compound & space group & system & functional & electron band mass [mₑ] \\
\hline
W4S5Se3 & P3m1 & (0001) plane strained biaxially by -3%, remaining dimensions unchanged & PBE+D3(BJ) & 0.50 \\